First-principles data

Within r²SCAN+rVV10, the reaction Si2H6(g) → Si2H5* + H* (dissociative adsorption) at the two atoms of one dimer (bare Si and bare Si) on 2×1 reconstruction of the clean Si(001) surface (periodic surface cell, 2.36 nm²) is found to have a Si-Si distance at the transition state (a bond that the reaction forms) of 2.93 Å, a H-Si distance at the transition state (a bond that the reaction forms) of 1.62 Å, a Si-H distance at the transition state (a bond that the reaction breaks) of 1.69 Å and a lower bound on the transition state's imaginary frequency of 136 cm-1.